First-principles data

Task: estimate the vdW-DF2 result for In3Bi6SbAs2 (space group #12).
Answer: DOS within ~0.4 eV of EF 0.705 states/eV per atom

Q: What does vdW-DF3-opt2 give for gray As (uniaxially strained by -2% along [1-100])?
A: The min. optical phonon freq. at Γ (imag. as negative) is 172.3 cm⁻¹.

Q: What does MACE-MPA-0 (machine-learned potential) give for Mg3Y3PtAgAl (space group #174)?
A: The bulk modulus B0 is 60 GPa.

Q: What does DFT-r2SCAN give for In2MnSn2S6 (space group #12)?
A: The DOS within ~0.4 eV of EF is 0.156 states/eV per atom, the spin polarization ratio near the Fermi energy is -5.53 % and the max. atomic spin moment ms is 4.330 μ_B.

Task: estimate the DFT-PBEsol result for Mg2Ru3O8 (space group #12) (remark: doubtful).
Answer: DOS within ~0.4 eV of EF 0.569 states/eV per atom, spin polarization ratio near the Fermi energy -27.82 % and max. atomic spin moment ms 1.059 μ_B

Q: What does DFT-HSE06 give for CaPb4S5 (space group #87)?
A: The formation energy per atom is -0.89 eV/atom.

Task: estimate the MACE-MPA-0 (machine-learned potential) result for SrGa2 (space group #191).
Answer: mean atomic volume 26.1 Å3/atom

Q: What does DFT-PBEsol give for Pb4Cd2TeSSe4 (space group #5) (remark: doubtful: the gap is so narrow that the bands may be crossed or inverted)?
A: The computed band gap Eg is 0.12 eV.